formula & case & functional & remark & ligand-uptake reaction energy [eV] \\
\hline
bixbyite-structure In2O3(111) fluorinated to 3.4 F per nm² & reaction In(NMe2)2* + F* + Ga(NMe2)3(g) → In(NMe2)3* + GaF(NMe2)2(g) at a top In atom (originally bonded to 3 O and 3 F), periodic surface cell, 1.78 nm² in area & r2SCAN+rVV10 & not checked against measurements; a state may be metastable & 0.70 \\
fluorinated w-ZnO(10-10) (11.9 F/nm²) & reaction Zn* + F* + CH3COOH(g) → Zn(CH3COO)* + HF(g) at a top Zn atom (originally bonded to 4 F and 1 O), periodic surface cell, 1.34 nm² in area & HSE06-D3(BJ)//r2SCAN+rVV10 & not checked against measurements; the surface is metastable, as it has a lower form & -0.38 \\
amorphous-phase HfO2, θ(F) = 6.7 nm⁻² & reaction Hf* + F* + CH3OH(g) → Hf(OCH3)* + HF(g) at a top Hf atom (originally bonded to 5 F and 1 O), periodic surface cell, 1.19 nm² in area & rev-vdW-DF2//r2SCAN+rVV10 & not checked against measurements; one patch of a glass that a learned potential made; the surface is metastable, as it has a lower form & 0.01 \\
HfF4 (100) surface & reaction HfBr2* + F* + HBr(g) → HfBr3* + HF(g) at a top Hf atom (originally bonded to 6 F), periodic surface cell, 1.52 nm² in area & rev-vdW-DF2//r2SCAN+rVV10 & not checked against measurements; a state may be metastable & 0.67 \\
LaF3 (0001) surface & reaction La* + F* + HNMe2(g) → La(NMe2)* + HF(g) at a top La atom (originally bonded to 9 F), periodic surface cell, 1.33 nm² in area & HSE06-D3(BJ)//r2SCAN+rVV10 & not checked against measurements & 1.67 \\
fluorinated monoclinic ZrO2(-111), with 18.0 F per nm² & reaction Zr(OCH3)3* + F* + CH3OH(g) → Zr(OCH3)4* + HF(g) at a top Zr atom (originally bonded to already come out onto the surface, 6.4 Å from its site, and has 6 F), in a rebuilt form of the surface, 1.33 nm² cell & RPBE//r2SCAN+rVV10 & not checked against measurements; includes a rearrangement of the surface; the surface has many rebuilt forms, and lower ones may exist; the surface is metastable, as it has a lower form & -0.76 \\
clean CuO(111) & reaction Cu(hfac)* + Hhfac(g) → Cu(hfac)2* + H* (on O) at a top Cu atom (originally bonded to 3 O), periodic surface cell, 1.39 nm² in area & RPBE//r2SCAN+rVV10 & not checked against measurements; a state may be metastable; crowded by its periodic images; its electronic state is in doubt; r2SCAN+rVV10 distorts this crystal's cell & 0.90 \\
α-AlF3(01-12) with one extra AlF3 formula unit & reaction Al* + NH3(g) → Al(NH3)* at the added Al atom (originally bonded to 5 F), periodic surface cell, 1.92 nm² in area & RPBE//r2SCAN+rVV10 & not checked against measurements; a state may be metastable & -0.77 \\
β-ZrF4(100) surface & reaction Zr* + F* + H(Me2amd)(g) → Zr(Me2amd)* + HF(g) (Me2amd = N,N'-dimethylacetamidinate) at a top Zr atom (originally bonded to 6 F), periodic surface cell, 1.54 nm² in area & r2SCAN+rVV10 & not checked against measurements & -0.33 \\
amorphous HfF4 model & reaction HfH2* + F* + H2(g) → HfH3* + HF(g) at a top Hf atom (originally bonded to 6 F), periodic surface cell, 1.39 nm² in area & rev-vdW-DF2//r2SCAN+rVV10 & not checked against measurements; includes a rearrangement of the surface; one site of one small amorphous model & 1.86 \\
pristine α-Al2O3(0001) & reaction Al* + CF3COOH(g) → Al(CF3COO)* + H* (on O) at a top Al atom (originally bonded to 3 O), periodic surface cell, 1.37 nm² in area & ωB97M-V//r2SCAN+rVV10 & not checked against measurements & -2.53 \\
amorphous AlOF model & reaction Al* + F* + H2(g) → AlH* + HF(g) at a top Al atom (originally bonded to 4 F and 2 O), restructured surface, 1.39 nm² supercell & r2SCAN+rVV10 & not checked against measurements; one site of one small amorphous model & 2.01 \\
GaF3(01-12) with one added GaF3 unit & reaction Ga* + F* + SiCl4(g) → GaCl* + SiFCl3(g) at the added Ga atom (originally bonded to 6 F), 2.01 nm² cell & HSE06-D3(BJ)//r2SCAN+rVV10 & not checked against measurements & -0.85 \\
fluorinated β-phase Ga2O3(010) with 11.6 F per square nanometre & reaction Ga* + F* + Zn(C2H5)2(g) → Ga(C2H5)* + ZnF(C2H5)(g) at a top Ga atom (originally bonded to 3 F and 2 O), periodic surface cell, 1.37 nm² in area & HSE06-D3(BJ)//r2SCAN+rVV10 & not checked against measurements; the surface is metastable, as it has a lower form & -0.53 \\
NiCl2(10-14) & reaction Ni(CO)* + CO(g) → Ni(CO)2* at a top Ni atom (originally bonded to 5 Cl), 1.44 nm² cell & rev-vdW-DF2//r2SCAN+rVV10 & not checked against measurements & 0.09 \\
SnF4 (001) surface & reaction Sn* + F* + Al(CH3)3(g) → Sn(CH3)* + AlF(CH3)2(g) at a top Sn atom (originally bonded to 6 F), periodic surface cell, 1.65 nm² in area & rev-vdW-DF2//r2SCAN+rVV10 & not checked against measurements & -2.07 \\
bare hexagonal La2O3(0001) & reaction La(OCH3)* + CH3OH(g) → La(OCH3)2* + H* (on O) at a top La atom (originally bonded to 6 O), 1.20 nm² cell & rev-vdW-DF2//r2SCAN+rVV10 & not checked against measurements & -1.20 \\
InF3 (01-12) surface & reaction In* + F* + Ga(NMe2)3(g) → In(NMe2)* + GaF(NMe2)2(g) at a top In atom (originally bonded to 6 F), periodic surface cell, 1.17 nm² in area & ωB97M-V//r2SCAN+rVV10 & not checked against measurements & -0.44 \\
ZnF2 (110) surface & reaction ZnBr* + F* + HBr(g) → ZnBr2* + HF(g) at a top Zn atom (originally bonded to 5 F), periodic surface cell, 1.65 nm² in area & ωB97M-V//r2SCAN+rVV10 & not checked against measurements & -0.33 \\
YF3 (010) surface & reaction Y(OCH3)2* + F* + Si(CH3)3(OCH3)(g) → Y(OCH3)3* + SiF(CH3)3(g) at a top Y atom (originally bonded to 8 F), periodic surface cell, 1.66 nm² in area & ωB97M-V//r2SCAN+rVV10 & not checked against measurements; a state may be metastable & 0.36 \\